Relaxed structures from a DFT study of the etch step (*N)2(*NH)Si(OH) + HF(g) + NH3(g) → (*N)2(*NH)SiF + H2O(g) + NH3(g) (HF replacing OH, with NH3 as the proton's relay) on β-Si3N4(0001) with 6.0 OH and 6.0 NH per nm²

They can include metastable forms, forms that only their symmetry keeps from distorting, and reference structures, such as a clean host or a free molecule. Many lattices were held, and may come from another functional. Learned potentials proposed many of the starting structures, and made any amorphous part.

A slab (1 F, 40 H, 61 N, 9 O and 45 Si atoms), relaxed in r2SCAN+rVV10 with the first 60 atoms held:
156
Lattice="13.1581 0 0 -6.5791 11.3953 0 0 0 27.5" pbc="T T F"
H 10.907 0.976 6
H 6.859 1.361 6
H 1.971 1.461 6
H 4.328 4.775 6
H 0.28 5.159 6
H 8.55 5.26 6
H -2.251 8.573 6
H 6.859 8.958 6
H 1.971 9.058 6
H 4.546 1.866 6.36
H -0.657 2.727 6.36
H 9.269 3.005 6.359
H -2.033 5.664 6.36
H 5.922 6.525 6.36
H 2.689 6.803 6.359
H 4.546 9.463 6.36
H -0.657 10.323 6.36
H -3.89 10.602 6.359
N 8.772 0 7.197
Si 10.487 0.212 7.197
Si 7.731 1.379 7.197
Si 1.52 2.207 7.197
N -0.203 2.392 7.197
N 4.609 2.426 7.197
N 8.752 2.779 7.197
N 2.193 3.798 7.197
Si 3.908 4.011 7.197
Si 1.152 5.177 7.197
Si 8.099 6.006 7.197
N -1.97 6.225 7.197
N 6.376 6.191 7.197
N 2.173 6.577 7.197
N -4.386 7.597 7.197
Si -2.672 7.809 7.197
Si 7.731 8.975 7.197
Si 1.52 9.804 7.197
N -0.203 9.989 7.197
N 4.609 10.023 7.197
N -4.406 10.375 7.197
N 4.386 0 8.649
N 10.985 1.02 8.649
N 1.97 1.372 8.649
N 6.783 1.406 8.649
Si 5.059 1.591 8.649
Si -1.152 2.42 8.649
Si 9.251 3.586 8.649
N -2.193 3.799 8.649
N 4.406 4.818 8.649
N 0.203 5.205 8.649
N 8.549 5.171 8.649
Si -1.52 5.389 8.649
Si 5.427 6.218 8.649
Si 2.672 7.384 8.649
N 4.386 7.597 8.649
N -2.173 8.617 8.649
N 1.97 8.969 8.649
N 6.782 9.003 8.649
Si 5.059 9.188 8.649
Si -1.152 10.017 8.649
Si -3.908 11.183 8.649
Si 10.489 0.202 10.103
Si 7.741 1.39 10.094
Si 1.505 2.21 10.094
N -0.22 2.393 10.1
N 4.614 2.411 10.097
N 8.762 2.791 10.097
N 2.193 3.801 10.128
Si 3.914 3.998 10.097
Si 1.16 5.19 10.098
Si 8.085 6.007 10.098
N -1.964 6.204 10.102
N 6.358 6.197 10.1
N 2.19 6.587 10.096
N -4.385 7.596 10.12
Si -2.664 7.792 10.098
Si 7.741 8.987 10.097
Si 1.505 9.807 10.095
N -0.221 9.991 10.098
N 4.616 10.009 10.102
N -4.392 10.387 10.098
N 2.191 11.394 10.109
N 1.975 1.385 11.536
N 6.797 1.427 11.542
N 8.52 5.173 11.549
N 1.942 8.968 11.541
N 10.978 0.999 11.555
Si 5.081 1.584 11.555
Si -1.164 2.396 11.57
Si 9.243 3.6 11.564
N 4.419 4.797 11.55
N 0.22 5.226 11.551
Si -1.504 5.375 11.566
Si 5.417 6.211 11.563
Si 2.671 7.404 11.555
N -2.161 8.586 11.55
N 6.803 9.026 11.551
Si 5.082 9.198 11.571
Si -1.162 9.996 11.562
Si -3.908 11.201 11.558
N 10.962 3.792 11.656
N 4.39 7.606 11.665
N -2.188 11.391 11.659
N -0.143 2.391 12.93
Si 10.473 0.239 13.039
Si 7.732 1.352 13.006
Si 1.536 2.21 12.997
N 4.57 2.442 12.963
N 8.747 2.736 12.97
Si 3.899 4.019 13.011
Si 1.149 5.156 13.013
Si 8.117 6.013 13.017
N -2.007 6.233 12.976
N 6.411 6.219 12.974
N 2.191 6.522 12.953
Si -2.684 7.81 13.017
Si 7.737 8.957 13.015
Si 1.538 9.812 13.005
N -0.169 10.007 12.971
N 4.585 10.058 12.986
N -4.397 10.334 12.968
N -4.383 7.595 13.144
N 2.186 11.387 13.106
N 2.2 3.797 13.178
H 4.089 1.815 13.611
H 9.522 2.62 13.629
H -2.473 5.61 13.638
H 2.964 6.435 13.615
H 6.115 6.947 13.628
H 4.109 9.435 13.641
H -3.621 10.237 13.624
H -0.462 10.738 13.622
H -0.551 2.741 13.798
H 1.868 0.445 14.246
H 6.012 1.948 14.209
H 8.471 4.225 14.226
H 5.269 5.202 14.246
H 1.878 8.023 14.21
H -1.308 9.009 14.216
H 6.027 9.561 14.23
O 6.739 1.308 14.305
O 2.09 1.391 14.308
O 4.356 4.872 14.332
O 8.637 5.18 14.319
H -0.545 5.773 14.259
O -2.222 8.685 14.317
O 6.755 8.92 14.319
O 2.065 8.973 14.305
O 10.761 1.119 14.353
O 0.22 5.18 14.354
H 11.571 1.404 14.828
H 1.868 3.734 15.569
F -0.646 2.331 15.74
H 0.329 2.796 16.066
N 1.438 3.351 16.409
H 2.078 2.675 16.808
H 1.291 4.11 17.065

A slab (1 F, 40 H, 61 N, 9 O and 45 Si atoms), relaxed in r2SCAN+rVV10 with the first 60 atoms held:
156
Lattice="13.1581 0 0 -6.5791 11.3953 0 0 0 27.5" pbc="T T F"
H 10.907 0.976 6
H 6.859 1.361 6
H 1.971 1.461 6
H 4.328 4.775 6
H 0.28 5.159 6
H 8.55 5.26 6
H -2.251 8.573 6
H 6.859 8.958 6
H 1.971 9.058 6
H 4.546 1.866 6.36
H -0.657 2.727 6.36
H 9.269 3.005 6.359
H -2.033 5.664 6.36
H 5.922 6.525 6.36
H 2.689 6.803 6.359
H 4.546 9.463 6.36
H -0.657 10.323 6.36
H -3.89 10.602 6.359
N 8.772 0 7.197
Si 10.487 0.212 7.197
Si 7.731 1.379 7.197
Si 1.52 2.207 7.197
N -0.203 2.392 7.197
N 4.609 2.426 7.197
N 8.752 2.779 7.197
N 2.193 3.798 7.197
Si 3.908 4.011 7.197
Si 1.152 5.177 7.197
Si 8.099 6.006 7.197
N -1.97 6.225 7.197
N 6.376 6.191 7.197
N 2.173 6.577 7.197
N -4.386 7.597 7.197
Si -2.672 7.809 7.197
Si 7.731 8.975 7.197
Si 1.52 9.804 7.197
N -0.203 9.989 7.197
N 4.609 10.023 7.197
N -4.406 10.375 7.197
N 4.386 0 8.649
N 10.985 1.02 8.649
N 1.97 1.372 8.649
N 6.783 1.406 8.649
Si 5.059 1.591 8.649
Si -1.152 2.42 8.649
Si 9.251 3.586 8.649
N -2.193 3.799 8.649
N 4.406 4.818 8.649
N 0.203 5.205 8.649
N 8.549 5.171 8.649
Si -1.52 5.389 8.649
Si 5.427 6.218 8.649
Si 2.672 7.384 8.649
N 4.386 7.597 8.649
N -2.173 8.617 8.649
N 1.97 8.969 8.649
N 6.782 9.003 8.649
Si 5.059 9.188 8.649
Si -1.152 10.017 8.649
Si -3.908 11.183 8.649
Si 10.487 0.198 10.1
Si 7.739 1.388 10.096
Si 1.514 2.214 10.095
N -0.215 2.392 10.098
N 4.616 2.413 10.098
N 8.763 2.789 10.096
N 2.194 3.807 10.12
Si 3.916 3.999 10.097
Si 1.161 5.194 10.095
Si 8.086 6.007 10.098
N -1.968 6.203 10.1
N 6.359 6.195 10.099
N 2.188 6.591 10.099
N -4.382 7.595 10.12
Si -2.663 7.794 10.101
Si 7.74 8.984 10.098
Si 1.5 9.806 10.096
N -0.224 9.992 10.101
N 4.617 10.007 10.103
N -4.398 10.39 10.1
N 2.188 11.393 10.115
N 1.997 1.403 11.537
N 6.798 1.432 11.547
N 4.423 4.796 11.549
N 0.215 5.234 11.547
N 8.52 5.167 11.548
N 1.94 8.972 11.547
N 6.799 8.994 11.545
N 10.973 0.999 11.55
Si 5.077 1.582 11.557
Si -1.163 2.39 11.558
Si 9.246 3.597 11.558
Si -1.509 5.375 11.561
Si 5.417 6.212 11.562
Si 2.668 7.408 11.56
N -2.154 8.581 11.555
Si 5.086 9.192 11.571
Si -1.168 9.999 11.567
Si -3.916 11.202 11.563
N 10.965 3.788 11.655
N 4.386 7.603 11.668
N -2.192 11.393 11.658
N -0.135 2.387 12.918
N -4.434 10.328 12.93
Si 10.478 0.233 13.034
Si 7.734 1.355 13.01
Si 1.549 2.211 13.001
N 4.566 2.441 12.968
N 8.761 2.732 12.97
Si 3.898 4.023 13.01
Si 1.154 5.154 12.997
Si 8.113 6.008 13.015
N -2.012 6.225 12.98
N 6.407 6.216 12.976
N 2.182 6.53 12.963
Si -2.687 7.819 13.027
Si 7.739 8.952 13.012
Si 1.538 9.818 13.011
N -0.168 10.018 12.971
N 4.585 10.056 12.979
N 2.2 3.808 13.146
N 8.775 7.583 13.145
N 2.191 11.394 13.126
H 4.117 1.813 13.635
H 9.539 2.627 13.623
H -2.529 5.604 13.607
H 2.961 6.43 13.616
H 6.118 6.954 13.621
H -0.475 10.734 13.631
H 4.145 9.429 13.653
H -0.627 2.634 13.767
H -3.901 10.539 13.767
H -0.61 5.746 14.15
H 6.024 1.972 14.216
H 8.458 4.206 14.193
H 5.269 5.22 14.22
H 1.878 8.024 14.204
H -1.293 8.989 14.227
O 10.868 1.128 14.328
O 6.75 1.331 14.315
O 2.066 1.417 14.334
O 4.361 4.88 14.325
O 0.175 5.179 14.325
O 8.631 5.159 14.312
O -2.196 8.646 14.341
O 6.775 8.895 14.332
O 2.057 8.975 14.313
H 6.109 9.599 14.332
H 1.325 0.982 14.821
H 11.719 1.012 14.831
F -0.114 1.044 15.676
H 0.429 4 15.681
H 0.265 2.236 16.071
H 1.723 3.17 16.288
N 0.711 3.259 16.348
H 0.448 3.53 17.29

A slab (1 F, 35 H, 60 N, 8 O and 45 Si atoms), relaxed in r2SCAN+rVV10 with the first 60 atoms held:
149
Lattice="13.1581 0 0 -6.5791 11.3953 0 0 0 27.5" pbc="T T F"
H 10.907 0.976 6
H 6.859 1.361 6
H 1.971 1.461 6
H 4.328 4.775 6
H 0.28 5.159 6
H 8.55 5.26 6
H -2.251 8.573 6
H 6.859 8.958 6
H 1.971 9.058 6
H 4.546 1.866 6.36
H -0.657 2.727 6.36
H 9.269 3.005 6.359
H -2.033 5.664 6.36
H 5.922 6.525 6.36
H 2.689 6.803 6.359
H 4.546 9.463 6.36
H -0.657 10.323 6.36
H -3.89 10.602 6.359
N 8.772 0 7.197
Si 10.487 0.212 7.197
Si 7.731 1.379 7.197
Si 1.52 2.207 7.197
N -0.203 2.392 7.197
N 4.609 2.426 7.197
N 8.752 2.779 7.197
N 2.193 3.798 7.197
Si 3.908 4.011 7.197
Si 1.152 5.177 7.197
Si 8.099 6.006 7.197
N -1.97 6.225 7.197
N 6.376 6.191 7.197
N 2.173 6.577 7.197
N -4.386 7.597 7.197
Si -2.672 7.809 7.197
Si 7.731 8.975 7.197
Si 1.52 9.804 7.197
N -0.203 9.989 7.197
N 4.609 10.023 7.197
N -4.406 10.375 7.197
N 4.386 0 8.649
N 10.985 1.02 8.649
N 1.97 1.372 8.649
N 6.783 1.406 8.649
Si 5.059 1.591 8.649
Si -1.152 2.42 8.649
Si 9.251 3.586 8.649
N -2.193 3.799 8.649
N 4.406 4.818 8.649
N 0.203 5.205 8.649
N 8.549 5.171 8.649
Si -1.52 5.389 8.649
Si 5.427 6.218 8.649
Si 2.672 7.384 8.649
N 4.386 7.597 8.649
N -2.173 8.617 8.649
N 1.97 8.969 8.649
N 6.782 9.003 8.649
Si 5.059 9.188 8.649
Si -1.152 10.017 8.649
Si -3.908 11.183 8.649
N 8.772 0 10.118
Si 10.492 0.197 10.097
Si 7.741 1.39 10.097
Si 1.508 2.215 10.09
N -0.219 2.395 10.101
N 4.614 2.411 10.098
N 8.768 2.79 10.099
N 2.193 3.804 10.117
Si 3.914 3.999 10.096
Si 1.16 5.194 10.097
Si 8.085 6.008 10.097
N -1.966 6.206 10.098
N 6.358 6.192 10.099
N 2.186 6.592 10.1
N -4.384 7.595 10.116
Si -2.665 7.796 10.1
Si 7.739 8.983 10.097
Si 1.501 9.806 10.097
N -0.223 9.997 10.101
N 4.614 10.005 10.099
N -4.399 10.39 10.1
N 10.996 0.993 11.548
N 1.963 1.391 11.541
N 6.799 1.427 11.548
N 4.414 4.796 11.546
N 0.218 5.228 11.548
N 8.522 5.172 11.546
N -2.165 8.594 11.549
N 1.941 8.974 11.548
N 6.795 8.998 11.541
Si 5.078 1.586 11.56
Si -1.164 2.401 11.565
Si 9.246 3.604 11.562
Si -1.505 5.389 11.564
Si 5.416 6.206 11.563
Si 2.664 7.407 11.563
Si 5.081 9.181 11.562
Si -1.17 10.004 11.566
Si -3.92 11.197 11.567
N 4.382 0.004 11.662
N -2.189 3.796 11.666
N 4.384 7.596 11.662
N -4.45 10.339 12.939
Si 10.47 0.218 13.014
Si 7.734 1.359 13.013
Si 1.537 2.238 12.974
N -0.16 2.409 12.976
N 4.565 2.452 12.961
N 8.759 2.733 12.968
Si 3.89 4.028 13.012
Si 1.146 5.17 13.014
Si 8.116 6.014 13.014
N -2.018 6.248 12.965
N 6.409 6.21 12.972
N 2.176 6.538 12.97
Si -2.696 7.832 13.022
Si 7.726 8.956 13.013
Si 1.535 9.816 13.015
N -0.167 10.019 12.967
N 4.569 10.041 12.963
N 8.773 0 13.138
N 2.19 3.809 13.14
N 8.766 7.594 13.137
H 9.531 2.637 13.631
H -0.464 3.131 13.633
H -2.488 5.629 13.628
H 2.946 6.446 13.635
H 6.114 6.937 13.627
H 4.124 9.419 13.639
H -0.483 10.715 13.643
H 4.176 1.824 13.66
H -3.909 10.523 13.778
F 2.05 1.401 14.236
H 8.458 4.229 14.234
H 5.262 5.214 14.231
H -0.571 5.753 14.24
O 10.921 1.089 14.32
O 6.765 1.324 14.328
H 11.847 1.374 14.266
H 6.078 2.006 14.299
O 4.348 4.89 14.319
O 0.163 5.118 14.316
O 8.644 5.18 14.314
H 1.864 8.04 14.255
O -2.227 8.667 14.338
O 6.75 8.891 14.322
H -1.307 8.969 14.273
O 2.06 8.99 14.321
H 6.056 9.568 14.294

A slab (1 F, 40 H, 61 N, 9 O and 45 Si atoms), relaxed in r2SCAN+rVV10 with the first 60 atoms held:
156
Lattice="13.1581 0 0 -6.5791 11.3953 0 0 0 27.5" pbc="T T F"
H 10.907 0.976 6
H 6.859 1.361 6
H 1.971 1.461 6
H 4.328 4.775 6
H 0.28 5.159 6
H 8.55 5.26 6
H -2.251 8.573 6
H 6.859 8.958 6
H 1.971 9.058 6
H 4.546 1.866 6.36
H -0.657 2.727 6.36
H 9.269 3.005 6.359
H -2.033 5.664 6.36
H 5.922 6.525 6.36
H 2.689 6.803 6.359
H 4.546 9.463 6.36
H -0.657 10.323 6.36
H -3.89 10.602 6.359
N 8.772 0 7.197
Si 10.487 0.212 7.197
Si 7.731 1.379 7.197
Si 1.52 2.207 7.197
N -0.203 2.392 7.197
N 4.609 2.426 7.197
N 8.752 2.779 7.197
N 2.193 3.798 7.197
Si 3.908 4.011 7.197
Si 1.152 5.177 7.197
Si 8.099 6.006 7.197
N -1.97 6.225 7.197
N 6.376 6.191 7.197
N 2.173 6.577 7.197
N -4.386 7.597 7.197
Si -2.672 7.809 7.197
Si 7.731 8.975 7.197
Si 1.52 9.804 7.197
N -0.203 9.989 7.197
N 4.609 10.023 7.197
N -4.406 10.375 7.197
N 4.386 0 8.649
N 10.985 1.02 8.649
N 1.97 1.372 8.649
N 6.783 1.406 8.649
Si 5.059 1.591 8.649
Si -1.152 2.42 8.649
Si 9.251 3.586 8.649
N -2.193 3.799 8.649
N 4.406 4.818 8.649
N 0.203 5.205 8.649
N 8.549 5.171 8.649
Si -1.52 5.389 8.649
Si 5.427 6.218 8.649
Si 2.672 7.384 8.649
N 4.386 7.597 8.649
N -2.173 8.617 8.649
N 1.97 8.969 8.649
N 6.782 9.003 8.649
Si 5.059 9.188 8.649
Si -1.152 10.017 8.649
Si -3.908 11.183 8.649
Si 10.494 0.195 10.096
Si 7.742 1.386 10.101
Si 1.501 2.206 10.095
N -0.223 2.397 10.099
N 4.614 2.415 10.098
N 8.762 2.792 10.103
N 2.184 3.795 10.12
Si 3.904 4.001 10.094
Si 1.158 5.19 10.097
Si 8.088 6.01 10.098
N -1.964 6.208 10.099
N 6.36 6.192 10.099
N 2.181 6.59 10.098
N -4.385 7.601 10.119
Si -2.665 7.797 10.098
Si 7.74 8.99 10.1
Si 1.507 9.806 10.096
N -0.218 9.993 10.096
N 4.618 10.004 10.101
N -4.389 10.388 10.1
N 2.197 11.392 10.113
N 10.997 0.993 11.546
N 1.94 1.368 11.546
N 4.365 4.827 11.536
N 8.551 5.191 11.544
N -2.155 8.592 11.548
N 1.94 8.97 11.547
N 6.805 1.406 11.551
Si 5.089 1.596 11.56
Si -1.171 2.404 11.558
Si 9.233 3.607 11.57
N 0.215 5.23 11.551
Si -1.51 5.383 11.563
Si 5.416 6.201 11.562
Si 2.671 7.404 11.556
N 6.804 9.035 11.555
Si 5.083 9.183 11.567
Si -1.159 10.007 11.559
Si -3.901 11.199 11.561
N 4.394 0.004 11.654
N 10.96 3.795 11.667
N 4.387 7.599 11.658
N 4.578 2.486 12.919
N 6.433 6.189 12.927
Si 10.466 0.222 13.01
Si 7.715 1.364 13.036
Si 1.538 2.218 12.995
N -0.167 2.422 12.961
N 8.734 2.744 12.98
Si 3.893 4.034 12.998
Si 1.148 5.162 13.01
Si 8.117 6.025 13.011
N -2.006 6.238 12.977
N 2.183 6.53 12.966
Si -2.679 7.82 13.015
Si 7.73 8.956 13.027
Si 1.539 9.82 13.01
N -0.167 10.02 12.971
N 4.569 10.042 12.971
N -4.388 10.34 12.979
N 8.774 0.002 13.125
N -4.374 7.606 13.144
N 2.183 3.798 13.152
H -0.469 3.148 13.612
H -2.502 5.62 13.623
H 2.952 6.461 13.633
H 4.105 9.418 13.633
H -3.593 10.206 13.608
H -0.464 10.748 13.624
H 9.497 2.671 13.653
H 4.621 1.947 13.776
H 5.979 6.526 13.77
H 1.894 0.392 14.153
H 11.85 1.413 14.2
H -0.567 5.751 14.232
H 1.859 8.031 14.219
H -1.292 9.024 14.192
H 6.024 9.58 14.234
O 10.936 1.095 14.31
O 6.746 1.249 14.33
O 1.992 1.355 14.325
H 8.385 4.284 14.314
O 4.329 4.884 14.328
O 0.182 5.134 14.332
O 8.647 5.218 14.331
O -2.201 8.691 14.313
O 2.055 8.979 14.315
O 6.771 8.966 14.343
H 6.396 2.024 14.843
H 5.046 4.429 14.837
H 2.785 2.223 15.709
F 5.633 3.126 15.694
H 2.889 3.842 16.013
H 4.38 2.96 16.086
N 3.257 2.934 16.296
H 3.052 2.771 17.276

A slab (1 F, 40 H, 61 N, 9 O and 45 Si atoms), relaxed in r2SCAN+rVV10 with the first 60 atoms held:
156
Lattice="13.1581 0 0 -6.5791 11.3953 0 0 0 27.5" pbc="T T F"
H 10.907 0.976 6
H 6.859 1.361 6
H 1.971 1.461 6
H 4.328 4.775 6
H 0.28 5.159 6
H 8.55 5.26 6
H -2.251 8.573 6
H 6.859 8.958 6
H 1.971 9.058 6
H 4.546 1.866 6.36
H -0.657 2.727 6.36
H 9.269 3.005 6.359
H -2.033 5.664 6.36
H 5.922 6.525 6.36
H 2.689 6.803 6.359
H 4.546 9.463 6.36
H -0.657 10.323 6.36
H -3.89 10.602 6.359
N 8.772 0 7.197
Si 10.487 0.212 7.197
Si 7.731 1.379 7.197
Si 1.52 2.207 7.197
N -0.203 2.392 7.197
N 4.609 2.426 7.197
N 8.752 2.779 7.197
N 2.193 3.798 7.197
Si 3.908 4.011 7.197
Si 1.152 5.177 7.197
Si 8.099 6.006 7.197
N -1.97 6.225 7.197
N 6.376 6.191 7.197
N 2.173 6.577 7.197
N -4.386 7.597 7.197
Si -2.672 7.809 7.197
Si 7.731 8.975 7.197
Si 1.52 9.804 7.197
N -0.203 9.989 7.197
N 4.609 10.023 7.197
N -4.406 10.375 7.197
N 4.386 0 8.649
N 10.985 1.02 8.649
N 1.97 1.372 8.649
N 6.783 1.406 8.649
Si 5.059 1.591 8.649
Si -1.152 2.42 8.649
Si 9.251 3.586 8.649
N -2.193 3.799 8.649
N 4.406 4.818 8.649
N 0.203 5.205 8.649
N 8.549 5.171 8.649
Si -1.52 5.389 8.649
Si 5.427 6.218 8.649
Si 2.672 7.384 8.649
N 4.386 7.597 8.649
N -2.173 8.617 8.649
N 1.97 8.969 8.649
N 6.782 9.003 8.649
Si 5.059 9.188 8.649
Si -1.152 10.017 8.649
Si -3.908 11.183 8.649
Si 10.494 0.198 10.098
Si 7.738 1.384 10.108
Si 1.506 2.212 10.1
N -0.22 2.395 10.1
N 4.62 2.419 10.094
N 8.761 2.79 10.101
N 2.191 3.801 10.112
Si 3.91 4.001 10.094
Si 1.161 5.19 10.096
Si 8.083 6.004 10.101
N -1.971 6.202 10.097
N 6.358 6.196 10.1
N 2.182 6.594 10.099
N -4.385 7.595 10.13
Si -2.664 7.792 10.096
Si 7.74 8.987 10.097
Si 1.506 9.805 10.098
N -0.219 9.989 10.098
N 4.617 10.005 10.102
N -4.397 10.387 10.089
N 2.196 11.392 10.117
N 1.951 1.383 11.55
N 4.39 4.815 11.537
N 0.215 5.23 11.544
Si -3.905 11.213 11.538
N 4.393 0.005 11.623
N 11.001 0.987 11.551
N 6.802 1.408 11.566
Si 5.081 1.597 11.557
Si -1.155 2.395 11.57
Si 9.243 3.594 11.568
N 8.522 5.17 11.554
Si -1.504 5.372 11.553
Si 5.405 6.205 11.558
Si 2.659 7.405 11.564
N -2.152 8.58 11.552
N 1.933 8.974 11.554
N 6.801 9.014 11.553
Si 5.079 9.183 11.565
Si -1.171 10.007 11.554
N 10.967 3.786 11.662
N 4.381 7.601 11.663
N 4.558 2.472 12.916
N -4.359 10.297 12.896
Si 10.466 0.217 13.016
Si 1.552 2.204 13.034
N -0.157 2.405 12.979
N 8.764 2.729 12.977
Si 3.883 4.021 13.001
Si 1.145 5.158 13.011
Si 8.106 6.005 13.02
N -2.026 6.223 12.958
N 6.408 6.221 12.962
N 2.168 6.54 12.974
Si -2.694 7.8 13.001
Si 7.754 8.968 13.002
Si 1.526 9.821 13.019
N -0.188 10.008 12.979
N 4.577 10.035 12.98
Si 7.714 1.37 13.051
N 2.185 3.808 13.126
N 2.191 11.394 13.133
N 8.77 7.587 13.175
H 9.54 2.633 13.633
H -0.459 3.131 13.632
H -2.5 5.597 13.611
H 2.949 6.429 13.625
H 6.079 6.902 13.645
H 4.096 9.411 13.631
H -3.701 10.465 13.646
H -0.55 10.688 13.649
H 4.543 1.911 13.765
H 11.857 1.398 14.21
H 8.425 4.221 14.245
H -0.583 5.753 14.205
H 1.868 8.023 14.207
H -1.284 8.98 14.189
H 6.058 9.623 14.208
O 10.94 1.084 14.317
O 4.332 4.88 14.32
O 0.156 5.127 14.312
H 5.271 5.122 14.284
O 8.616 5.173 14.33
O -2.175 8.603 14.343
O 2.034 8.977 14.322
O 1.929 1.357 14.373
O 6.852 1.469 14.412
O 6.818 9.024 14.351
H 2.872 1.213 14.584
H 6.008 1.06 14.677
F 4.414 0.46 14.951
H -3.264 9.328 15.681
H -4.611 10.324 15.733
H -2.994 10.993 15.681
N -3.656 10.199 16.076
H -3.658 10.171 17.09

A slab (1 F, 40 H, 61 N, 9 O and 45 Si atoms), relaxed in r2SCAN+rVV10 with the first 60 atoms held:
156
Lattice="13.1581 0 0 -6.5791 11.3953 0 0 0 27.5" pbc="T T F"
H 10.907 0.976 6
H 6.859 1.361 6
H 1.971 1.461 6
H 4.328 4.775 6
H 0.28 5.159 6
H 8.55 5.26 6
H -2.251 8.573 6
H 6.859 8.958 6
H 1.971 9.058 6
H 4.546 1.866 6.36
H -0.657 2.727 6.36
H 9.269 3.005 6.359
H -2.033 5.664 6.36
H 5.922 6.525 6.36
H 2.689 6.803 6.359
H 4.546 9.463 6.36
H -0.657 10.323 6.36
H -3.89 10.602 6.359
N 8.772 0 7.197
Si 10.487 0.212 7.197
Si 7.731 1.379 7.197
Si 1.52 2.207 7.197
N -0.203 2.392 7.197
N 4.609 2.426 7.197
N 8.752 2.779 7.197
N 2.193 3.798 7.197
Si 3.908 4.011 7.197
Si 1.152 5.177 7.197
Si 8.099 6.006 7.197
N -1.97 6.225 7.197
N 6.376 6.191 7.197
N 2.173 6.577 7.197
N -4.386 7.597 7.197
Si -2.672 7.809 7.197
Si 7.731 8.975 7.197
Si 1.52 9.804 7.197
N -0.203 9.989 7.197
N 4.609 10.023 7.197
N -4.406 10.375 7.197
N 4.386 0 8.649
N 10.985 1.02 8.649
N 1.97 1.372 8.649
N 6.783 1.406 8.649
Si 5.059 1.591 8.649
Si -1.152 2.42 8.649
Si 9.251 3.586 8.649
N -2.193 3.799 8.649
N 4.406 4.818 8.649
N 0.203 5.205 8.649
N 8.549 5.171 8.649
Si -1.52 5.389 8.649
Si 5.427 6.218 8.649
Si 2.672 7.384 8.649
N 4.386 7.597 8.649
N -2.173 8.617 8.649
N 1.97 8.969 8.649
N 6.782 9.003 8.649
Si 5.059 9.188 8.649
Si -1.152 10.017 8.649
Si -3.908 11.183 8.649
Si 10.489 0.201 10.098
Si 7.739 1.389 10.097
Si 1.507 2.213 10.101
N -0.221 2.393 10.103
N 4.613 2.411 10.096
N 8.764 2.791 10.099
N 2.193 3.803 10.113
Si 3.912 3.998 10.096
Si 1.163 5.192 10.096
Si 8.085 6.005 10.097
N -1.965 6.205 10.099
N 6.36 6.191 10.098
N 2.186 6.593 10.101
N -4.379 7.591 10.119
Si -2.661 7.793 10.095
Si 7.741 8.977 10.094
Si 1.502 9.804 10.1
N -0.223 9.998 10.1
N 4.618 10.009 10.099
N -4.4 10.385 10.098
N 2.19 11.393 10.118
N 10.968 1.01 11.545
N 6.794 1.433 11.548
N 4.42 4.792 11.547
N 0.221 5.229 11.546
N 8.521 5.167 11.549
N -2.155 8.592 11.547
N 6.796 8.964 11.537
N 1.958 1.392 11.55
Si 5.071 1.589 11.559
Si -1.161 2.395 11.571
Si 9.251 3.597 11.562
Si -1.497 5.381 11.559
Si 5.411 6.207 11.557
Si 2.664 7.407 11.567
N 1.931 8.971 11.555
Si 5.08 9.186 11.563
Si -1.169 10.014 11.561
Si -3.928 11.206 11.559
N 4.377 0.004 11.655
N -2.187 3.795 11.668
N 4.384 7.597 11.658
N 4.583 10.071 12.929
N -4.445 10.318 12.919
Si 10.462 0.217 13.012
Si 7.726 1.366 13.014
Si 1.541 2.202 13.035
N -0.163 2.394 12.98
N 4.564 2.442 12.97
N 8.759 2.739 12.976
Si 3.885 4.019 13.01
Si 1.154 5.154 13.011
Si 8.113 6.007 13.01
N -2.014 6.242 12.963
N 6.41 6.22 12.967
N 2.178 6.532 12.97
Si -2.692 7.82 12.998
Si 7.719 8.948 13
Si 1.536 9.813 13.026
N -0.182 10.024 12.98
N 8.759 0.005 13.143
N 2.192 3.799 13.125
N 8.777 7.585 13.149
H 4.087 1.821 13.626
H 9.543 2.619 13.622
H -2.489 5.617 13.615
H 2.951 6.44 13.632
H 6.088 6.923 13.633
H -0.461 10.78 13.608
H -0.485 3.087 13.656
H 4.492 9.502 13.765
H -3.977 10.613 13.767
H 5.991 1.966 14.193
H 8.461 4.222 14.222
H 5.274 5.19 14.218
H -0.568 5.758 14.204
H 1.852 8.022 14.23
H -1.299 9.05 14.156
O 10.894 1.078 14.334
O 6.733 1.343 14.311
H 11.837 1.303 14.332
O 2.121 1.416 14.328
O 4.356 4.885 14.315
O 0.164 5.125 14.312
O 8.62 5.179 14.327
O -2.183 8.654 14.327
O 6.768 8.894 14.331
O 2.009 8.976 14.341
H 1.597 0.741 14.834
H 6.755 9.754 14.816
H -3.35 9.007 15.702
F -5.62 10.963 15.683
H -4.809 10.025 16.073
H -4.755 8.283 16.173
N -4.167 9.099 16.331
H -3.857 9.114 17.297
